GGA-PBEsol predicts that a substitutional Y impurity at the Mg site (Y(Mg)) in orthorhombic MgSiN2 (1/8 substitution) has a total spin magnetic moment of the cell of 0.926 μB.
GGA-PBEsol predicts that a substitutional N impurity at the O site (N(O)) (next to 1 Hf and 2 Sn) in Sn2HfGeO8 (#115) (1/16 substitution) has a total spin magnetic moment of the cell of 0.998 μB and a maximum spin magnetic moment on a single atom of 0.552 μB.
GGA-PBEsol predicts that Cu substituting for Cd (site 1 of 3) in Mg2Cd3STe4 (Cm) (1 in 9) (remark: doubtful) has a total spin magnetic moment of the cell of 0.297 μB and a maximum spin magnetic moment on a single atom of 0.066 μB.
r²SCAN predicts that a neutral Rb monovacancy (V(Rb)) in RbGeBr2I (#11) (calculated in a cell of 30 atoms) has a total spin magnetic moment of the cell of 1 μB and a maximum spin magnetic moment on a single atom of 0.152 μB.
r²SCAN predicts that a substitutional Hf impurity at the Cu site (Hf(Cu)) in 3R-CuYO2 (1/7 substitution) has a total spin magnetic moment of the cell of 1 μB and a maximum spin magnetic moment on a single atom of 0.172 μB.
r2SCAN+D4 predicts that a substitutional P impurity at the Se site (P(Se)) in Al3AgAs2Se2 (#115) (1/8 substitution) (remark: doubtful) has a total spin magnetic moment of the cell of 0.328 μB and a maximum spin magnetic moment on a single atom of 0.047 μB.
GGA-PBEsol predicts that a neutral K monovacancy (V(K)) (16-fold site) in TaK7As4 (#31) (calculated in a cell of 24 atoms) has a total spin magnetic moment of the cell of 1 μB and a maximum spin magnetic moment on a single atom of 0.151 μB.
PBEsol+SOC gives a Rb substitutional on K in KFeO$_{2}$ (I$\bar{4}$2d) (1/8 substitution) a total spin magnetic moment of the cell of 0.000 μB, a maximum spin magnetic moment on a single atom of 3.448 μB and a maximum absolute site-resolved orbital moment m_orb of 0.019 μB.
vdW-DF2 predicts that a neutral Cd monovacancy (V(Cd)) in WSn3Cd3O12 (#146) (calculated in a cell of 38 atoms) has a total spin magnetic moment of the cell of 2 μB and a maximum spin magnetic moment on a single atom of 0.545 μB.
optB86b-vdW+SOC predicts that a neutral Rb monovacancy (V(Rb)) (6-fold site) in CrRb3H6 (#225) (calculated in a cell of 40 atoms) has a total spin magnetic moment of the cell of 11 μB, a maximum spin magnetic moment on a single atom of 2.740 μB and a maximum absolute site-resolved orbital moment m_orb of 0.270 μB.
r²SCAN gives a substitutional I impurity at the Se site (I(Se)) in GaCuMg2Se4 (#121) (1/20 substitution) a total spin magnetic moment of the cell of 0.926 μB and a maximum spin magnetic moment on a single atom of 0.238 μB.
MS2 predicts that V substituting for Pt (next to 3 Se and 3 Te) in a sheet of Pt3Se4Te2 (1 in 9) has a total spin magnetic moment of the cell of 1 μB and a maximum spin magnetic moment on a single atom of 1.385 μB.
GGA-PBEsol predicts that a substitutional Ge impurity at the As site (Ge(As)) in Ta2BaAs2O11 (#166) (Ge doping level: 25%) has a total spin magnetic moment of the cell of 1 μB.
PBE0 predicts that a substitutional Gd impurity at the Cd site (Gd(Cd)) in CdCu2SiS4 (#31) (1/4 substitution) (remark: doubtful) has a total spin magnetic moment of the cell of 7.75 μB and a maximum spin magnetic moment on a single atom of 7.076 μB.
GGA-PBEsol predicts that a neutral Mn-on-Cu antisite defect (Mn(Cu)) in MnCuTlSe2 (#119) (calculated in a cell of 25 atoms) (remark: not the ground state; doubtful: the moment doesn't fit the electron count, so bands are partly filled on this k-mesh) has a total spin magnetic moment of the cell of 27.27 μB and a maximum spin magnetic moment on a single atom of 3.965 μB.
GGA-PBEsol predicts that a neutral As monovacancy (V(As)) (next to 4 Al) in Al5InAs6 (#5) (calculated in a cell of 48 atoms) has a total spin magnetic moment of the cell of 0.999 μB and a maximum spin magnetic moment on a single atom of 0.075 μB.